DFT results

Calculations on Ba2SmOsO6 (Fm-3m, #225) with r2SCAN meta-GGA yield an Os–O nearest-neighbor distance of 1.96 Å, a Sm–O nearest-neighbor distance of 2.28 Å and a Ba–O nearest-neighbor distance of 3.00 Å.
With r2SCAN meta-GGA, we obtain for Ca2LaSbO6 (Pc, #7) a Sb–O nearest-neighbor distance of 1.98 Å, a Ca–O nearest-neighbor distance of 2.26 Å and a La–O nearest-neighbor distance of 2.39 Å.
With r²SCAN+U, we obtain for (VO)2P2O7 (Pbcn) a P–O nearest-neighbor distance of 1.50 Å and a V–O nearest-neighbor distance of 1.62 Å.
Calculations on CuSiAsS (R3m) with r2SCAN meta-GGA yield a Si–S nearest-neighbor distance of 2.10 Å, a Cu–S nearest-neighbor distance of 2.27 Å and a Cu–As nearest-neighbor distance of 2.39 Å.
Calculations on FrCu2Cl3 (Cmcm, #63) with r²SCAN+rVV10 yield a Cu–Cl nearest-neighbor distance of 2.30 Å and a Fr–Cl nearest-neighbor distance of 3.53 Å.
With r2SCAN meta-GGA, we obtain for Pb4TiO6 (Cc, #9) a Ti–O nearest-neighbor distance of 1.80 Å and a Pb–O nearest-neighbor distance of 2.22 Å.
Calculations on VO2F (Cc, #9) with r2SCAN meta-GGA yield a V–O nearest-neighbor distance of 1.60 Å and a V–F nearest-neighbor distance of 1.93 Å.
Calculations on Al2SeO6 (Pnnm, #58) with r2SCAN meta-GGA yield a Se–O nearest-neighbor distance of 1.75 Å and an Al–O nearest-neighbor distance of 1.86 Å.
Calculations on CuInSeS (Cc, #9) with r2SCAN meta-GGA yield a Cu–S nearest-neighbor distance of 2.28 Å, a Cu–Se nearest-neighbor distance of 2.45 Å and an In–S nearest-neighbor distance of 2.51 Å.
Calculations on FeBr3 (R-3, #148) with r²SCAN+U+rVV10 yield a Fe–Br nearest-neighbor distance of 2.55 Å.
Calculations on Sr4TiRuO8 (Cmmm, #65) with r2SCAN meta-GGA yield a Ti–O nearest-neighbor distance of 1.94 Å, a Ru–O nearest-neighbor distance of 1.97 Å and a Sr–O nearest-neighbor distance of 2.46 Å.
With r2SCAN meta-GGA, we obtain for RuTaO4 (I41md) a Ta–O nearest-neighbor distance of 1.93 Å and a Ru–O nearest-neighbor distance of 1.96 Å.
Calculations on BaMn2F6 (P-31m, #162) with r²SCAN+U yield a Mn–F nearest-neighbor distance of 2.12 Å and a Ba–F nearest-neighbor distance of 2.62 Å.
Calculations on Ba4Mn3ZrO12 (R-3m, #166) with r²SCAN+U yield a Mn–O nearest-neighbor distance of 1.89 Å, a Zr–O nearest-neighbor distance of 2.09 Å and a Ba–O nearest-neighbor distance of 2.82 Å.
With r2SCAN meta-GGA, we obtain for Ca2TaN3 (Cmc21) a Ta–N nearest-neighbor distance of 1.93 Å and a Ca–N nearest-neighbor distance of 2.39 Å.
Calculations on Na2CN2 (C2/m) with r2SCAN meta-GGA yield a C–N nearest-neighbor distance of 1.23 Å and a Na–N nearest-neighbor distance of 2.40 Å.